First-principles data

formula & system & method & remark & result \\
\hline
hydroxylated m-HfO$_{2}$($\bar{1}$11) (2.3 terminal OH and 2.3 μ-OH per nm²) & band of the twist of CH2 bonded to two C (mixed with the twist of CH2 bonded to C and Si; one mode per cell) at the reacting site after the step O-H* + Si(nPr)Cl3 → O-Si(nPr)Cl2* + HCl, in-plane cell area of 1.3 nm² & DFT-PBEsol & not checked against measurements; the product may have lower forms & per-cell infrared absorption intensity for light polarized normal to the surface 0.2 km/mol \\
amorphous InGaZnO4 with 6.9 OH per nm² & band of the O-H stretch of hydrogen-bonded OH bonded to two Zn (one mode per cell) at the reacting site after the step O-H* + Si(OEt)4 → O-Si(OEt)3* + EtOH, 1.2 nm² cell & rev-vdW-DF2 & not checked against measurements; one small patch, and a learned potential made the glass; the product may have lower forms & per-cell infrared absorption intensity for light polarized normal to the surface 110 km/mol \\
hydroxylated α-Al$_{2}$O$_{3}$(0001) surface with 15.3 bridging OH groups per nm² & band of the O-H stretch of hydrogen-bonded OH bonded to two Al (2 modes per cell) at the reacting site before the step O-H* + HfBr4 → O-HfBr3* + HBr, in-plane cell area of 1.4 nm² & r2SCAN+rVV10 & not checked against measurements & per-cell infrared absorption intensity for light polarized normal to the surface 0.5 km/mol \\
Mo(110) with no preadsorbed species & band of the skeletal bend at CH bonded to two C and Co (mixed with the antisymmetric Co-C stretch of CH bonded to two C and Co; 2 modes per cell) at the reacting site after the step CoCp(CO)2 → Co(C5H5)(CO)* + CO*, in-plane cell area of 1.1 nm² & DFT-PBEsol & not checked against measurements; the product may have lower forms & per-cell infrared absorption intensity for light polarized normal to the surface 0.2 km/mol \\
hydroxylated (001) face of monoclinic-phase ZrO$_{2}$ with bridge-bonded OH at an areal density of 7.5 nm⁻² & band of the O-H stretch of hydrogen-bonded OH bonded to two Zr (one mode per cell) at the reacting site after the step O-H* + HfCl4 → O-HfCl3* + HCl, in-plane cell area of 1.1 nm² & DFT-PBEsol & not checked against measurements; the product may have lower forms & per-cell infrared absorption intensity for light polarized normal to the surface 1.5 km/mol \\
β-phase Si$_{3}$N$_{4}$ (0001) surface with areal densities of 6.0 NH$_{2}$/nm² and 6.0 NH/nm² & band of the wag of NH2 bonded to Hf and Si (one mode per cell) at the reacting site after the step N-Hf(NH2)(NMe2)2* + NH3 → N-Hf(NH2)2(NMe2)* + HNMe2 (earlier: Hf(NMe2)4 binds at N-H and loses NMe2 as HNMe2, then NH3 replaces the grafted group's NMe2 with NH2, releasing HNMe2), in-plane cell area of 1.5 nm² & rev-vdW-DF2 & not checked against measurements; the product may have lower forms & per-cell infrared absorption intensity for light polarized normal to the surface 26 km/mol \\
(101) surface of α-cristobalite SiO$_{2}$ with 4.9 Q³ silanols/nm² & band of the umbrella of CH3 bonded to Si (3 modes per cell) at the reacting site before the step O-SiMe3* + InMe3 → O-InMe2* + SiMe4 (earlier: SiMe3(NMe2) binds at O-H and loses NMe2 as HNMe2), in-plane cell area of 1.6 nm² & DFT-PBEsol & not checked against measurements; rough, from few k-points & I$_{IR}$ per cell (in-plane, x + y) 99 km/mol \\
Ru(0001) with no preadsorbed species & band of the umbrella of CH3 bonded to O (one mode per cell) at the reacting site before the step OMe* → H2C=O* + H* (earlier: OMe is adsorbed alone), in-plane cell area of 1.0 nm² & rev-vdW-DF2 & not checked against measurements & per-cell infrared absorption intensity for light polarized normal to the surface 0.6 km/mol \\
hydroxylated hexagonal La$_{2}$O$_{3}$(0001) with 10.0 × 10¹⁴ OH per cm² & band of the antisymmetric La-O stretch of O bonded to three La and Mo (mixed with the bend of OH bonded to three La; skeletal bend at Mo bonded to Cl and four O; one mode per cell) at the reacting site after the step O-H* + MoO2Cl2 → O-MoO2Cl* + HCl, in-plane cell area of 1.2 nm² & r2SCAN+rVV10 & not checked against measurements; one of several forms of this termination; the product may have lower forms; less sure, as it couples to atoms that were held & per-cell infrared absorption intensity for light polarized normal to the surface 0.0 km/mol \\
Ge(100)-(2×1), with one SH and one H on each dimer, and every SH on the same side of the row & band of the bend of GeH bonded to three Ge (8 modes per cell) at the reacting site before the step S-H* + HfCl4 → S-HfCl3* + HCl, 1.3 nm² cell & DFT-PBEsol & not checked against measurements; rough, from few k-points & I$_{IR}$ per cell (in-plane, x + y) 4300 km/mol \\
Si(001)-(2×1):H surface (termination intact outside the sites involved) & band of the Ge-H stretch of GeH bonded to Ge and two Si (one mode per cell) at the reacting site before the step Br* + H* → HBr(g) (at the two atoms of one dimer (Ge-Br and Ge-H)), in-plane cell area of 2.4 nm² & DFT-PBEsol & not checked against measurements & per-cell infrared absorption intensity for light polarized normal to the surface 15 km/mol \\
Ir(111) with no preadsorbed species & band of the antisymmetric C-H stretch of CH3 bonded to Ir (2 modes per cell) at the reacting site after the step SiMe3* → SiMe2* + Me* (earlier: SiMe3(NMe2) dissociates at its bond to NMe2), in-plane cell area of 1.0 nm² & rev-vdW-DF2 & not checked against measurements; the product may have lower forms & per-cell infrared absorption intensity for light polarized normal to the surface 0.3 km/mol \\